Calculated properties

| formula | space group | case | theory | average outward displacement of the defect's nearest neighbors [Å] | maximum atomic displacement in the host lattice [Å] |
|---|---|---|---|---|---|
| AlIn2PAs2 | Cm | neutral Al on the P site, 36-atom cell | DFT (PBE) | 0.106 | 0.238 |
| inverse spinel magnesium gallate | Imma | neutral O vacancy defect (next to 3 Ga and 1 Mg), 28-atom cell | DFT (r2SCAN) | -0.030 | 0.252 |
| ZrTaNb2N4 | P-6m2 | neutral Zr vacancy, 32-atom cell | DFT (r2SCAN) | 0.037 | 0.056 |
| AlInO3 | R3c | neutral In vacancy defect, 40-atom cell | DFT (PBE) | 0.140 | 0.199 |